Computed values

DFT (PBEsol) predicts that AlIn3PAsSb2 [Amm2] has a Voigt–Reuss–Hill shear modulus of 25.27 GPa, an aggregate Young's modulus Y (VRH) of 65.41 GPa, a max. Γ phonon freq. (computed cell) of 328.0 cm⁻¹, a ΔH_mix relative to Al4PAsSb2 (Amm2) and In4PAsSb2 (Amm2) of 16.34 meV atom⁻¹, a polycrystalline Poisson's ratio ν (Hill average) of 0.294 and an empirically estimated Vickers hardness of 3.816 GPa.

TM gives FeOsIn6 [Pmn2_1, no. 31] (remark: doubtful: the gap is so narrow that the bands may be inverted) a reciprocal of the direction-averaged inverse hole effective mass of 1.024 m_0.

r²SCAN+D3(BJ)+SOC predicts that Ti3Sn [Cmcm, no. 63] has a DOS near EF (about ±0.2 eV) of 0.883 states/eV per atom.

HSE06 hybrid DFT gives a W atom occupying a Sc lattice site (WSc) (site 2 of 2) in Sc6As5Te [C2/m, no. 12] (1 in 18) a DOS near EF (about ±0.4 eV) of 0.196 states/eV per atom.

DFT (PBEsol) gives a (110)-oriented surface of Ti3VFe4 [P4/mmm, no. 123] (8.2 Å film) (remark: doubtful) a largest local spin magnetic moment μ_spin of 0.129 μB.

mBEEF gives a (100)-oriented surface of TaRh2Ni [I4/mmm, no. 139] (3.9 Å film) a work function φ of 4.62 eV.

r2SCAN meta-GGA gives Pt substituting for Fe in L12 Fe3Ga [Pm-3m] (4.17% Pt) an a-axis lattice constant of 3.660 Å, a mean dopant-site bond length (CN = 12) of 2.631 Å and a relative variation of the volume per atom of 1.536 %.

HSE06 hybrid DFT gives a (001)-oriented surface of gallium phosphide [P4_2/mnm, no. 136] (7.7 Å film) a surface energy per unit area of 0.75 J/m^2. Experiment gives GaP (F-43m) a surface energy of 2.6 J/m² (single crystal, (100) face, indentation bend fracture).

r²SCAN+D3(BJ)-ATM gives a Br atom occupying a Se lattice site (BrSe) in CuAlSnSe4 [I-4, no. 82] (1 in 20) a total spin magnetic moment of the cell of 1 μB and a largest local spin magnetic moment μ_spin of 0.185 μB.

r²SCAN+SOC predicts that Ni substituting for Pt in Ca2Pt2In [C2/c] (8.33% Ni) has a DOS near EF (about ±0.4 eV) of 0.379 states/eV per atom.

DFT (PBEsol) predicts that a (101)-oriented surface of Nb4CrSi3 [I4/mcm, no. 140] (8.8 Å film) has a surface energy per unit area of 2.58 J/m^2.

DD-r²SCANH predicts that HfSn2PtS8 [P3m1, no. 156] has a calculated largest gap near EF of 1.737 eV and a calculated energy gap between occupied and unoccupied states of 1.737 eV.

DFT (PBEsol) gives a (100)-oriented surface of Cu4As [I4/m, no. 87] (8.7 Å film) a work function φ of 4.47 eV.

HISS predicts that the (010) surface of Sr2Ag2ZrS5 [C2/m] (5.8 Å film) has a calculated band-gap energy of 1.30 eV.

optB88-vdW gives the (0001) surface of CaIrO3 [R-3] (14.5 Å film) (remark: doubtful: it includes the strain energy of another functional's geometry) a surface energy per unit area of 0.95 J/m^2.

HSE06 hybrid DFT gives a (100)-oriented surface of ordered Ga0.2Al0.8P0.8As0.2 [Imm2, no. 44] (7.8 Å film) a mean nearest-neighbour (NN) spacing of 2.340 Å, a geometric slab thickness excluding atomic radii of 6.519 Å and a smallest interatomic separation of 2.317 Å.

GAM predicts that Co2Pt3Cu3 [R3m, no. 160] (remark: doubtful: it includes the strain energy of another functional's geometry) has an enthalpy of formation of 0.13 eV/atom.

DFT (PBEsol) predicts that Pb2HfZr5O14 [Pm] has a me* of 0.95 m_0.

r2SCAN meta-GGA predicts that a (010)-oriented surface of Pd5Sn2 [Ibam, no. 72] (12.5 Å film) has a surface energy per unit area of 1.48 J/m^2.

sX-LDA gives the (11-20) surface of NaLiBe2As2 [P-3m1] (9.5 Å film) an E_vac − E_CBM of 3.31 eV.

DFT (PBEsol) predicts that neutral antisite Ga on the Zn sublattice (GaZn) in LaZnGa3 [I4mm, no. 107] (25-atom cell, from the pure elements) has an E_f of 0.05 eV.

HSE06 hybrid DFT gives Cl substituting for F (6-fold site) in Ce2SeF4 [R-3m] (25% Cl) a calculated largest gap near EF of 2.098 eV, a calculated energy gap between occupied and unoccupied states of 0.168 eV, a total spin magnetic moment of the cell of 2 μB and a largest local spin magnetic moment μ_spin of 0.945 μB.

LAK predicts that Sr2Sn3O8 [C2/m, no. 12] has an enthalpy of formation of -2.44 eV/atom.

r2SCAN meta-GGA gives NiCu2Zn3 [P4/mmm, no. 123] an a-axis lattice constant of 2.671 Å, a c of 10.23 Å, a density ρ of 8.687 g/cc, a mean nearest-neighbour (NN) spacing of 2.529 Å and a mean Ni–neighbor distance (12 nearest neighbors) of 2.549 Å.

r²SCAN+D3(BJ)-ATM gives a (10-10)-oriented surface of Sc4IrCu2Zn [R-3m, no. 166] (4.0 Å film) a surface energy per unit area of 1.77 J/m^2.

HSE06 hybrid DFT predicts that the (11-20) surface of TiNb2N3 [P-6m2] (5.8 Å film) has a work function φ of 4.01 eV.

HSE06 hybrid DFT gives CaIn2Bi [P4/mmm, no. 123] a DOS near EF (about ±0.4 eV) of 0.389 states/eV per atom.

OFR2 predicts that SrMnRhGe2 [I-4m2] has a DOS near EF (about ±0.2 eV) of 0.392 states/eV per atom, a spin polarisation near the Fermi level of 10.33 % and a largest local spin magnetic moment μ_spin of 2.873 μB.

HSE06+D3(BJ) predicts that Hf substituting for Sb in Bi2Sb2STe5 [P-1] (1 in 6) has a calculated largest gap near EF of 0.436 eV and a calculated energy gap between occupied and unoccupied states of 0.000 eV.

HSE06 hybrid DFT gives a Si atom occupying a C lattice site (SiC) in Hf4GaGeC2 [P-6m2, no. 187] (1 in 8) a ΔE_sub of 3.24 eV.

DFT-LDA predicts that SrSbS2I [P2_1/m, no. 11] has a reciprocal of the direction-averaged inverse hole effective mass of 0.749 m_0.

r2SCAN meta-GGA predicts that a (100)-oriented surface of ScNb2Si2 [P4/mbm, no. 127] (17.1 Å film) has a DOS near EF (about ±0.2 eV) of 0.633 states/eV per atom.